DFT results

Task: estimate the DD-r2SCAN result for a W dopant on a Hf site (W(Hf)) in orthorhombic HfO2 in Pca21, orthorhombic (overall spin moment 2 μB when the defect charge is 0, 3 μB when it is -1) (remark: such values missed their lab check).
Answer: vertical photoluminescence energy for electron capture at charge 0 0.25 eV, vertical photoionisation energy for electron release from charge state -1 3.16 eV, vertical photoluminescence energy for hole capture at charge -1 3.72 eV and vertical photoionization energy for hole emission from charge state 0 6.62 eV

Q: What does DFT-r2SCAN give for a Sc dopant on a Hf site adjacent to an O-site vacancy (Sc(Hf)–V(O)) in ZrHfO4 in Pc, monoclinic (at an O site coordinated by 2 Hf and 2 Zr (mean distance 2.19 Å), magnetic moment 1 μB in charge state 0 and 0 μB in charge state -1, metastable configuration in charge state 0) (remark: the host also self-traps holes; such energies were too low in their lab check)?
A: The vertical photoluminescence energy for hole capture at charge -1 is 2.45 eV and the vertical photoionization energy for hole emission from charge state 0 is 4.12 eV.

Task: estimate the DFT-r2SCAN result for a C dopant on an Al site adjacent to an O-site vacancy (C(Al)–V(O)) in α-Al2O3 in R-3c, rhombohedral (spin-polarized, total moment 0 μB at charge state +1 and 1 μB at charge state 0, not the lowest-energy structure but a metastable one at charge state 0) (remark: one charge is never the lowest (negative U); such energies were too low in their lab check).
Answer: vertical photoluminescence energy for electron capture at charge +1 1.76 eV, vertical photoionisation energy for electron release from charge state 0 4.94 eV, vertical photoluminescence energy for hole capture at charge 0 2.21 eV and vertical photoionization energy for hole emission from charge state +1 5.39 eV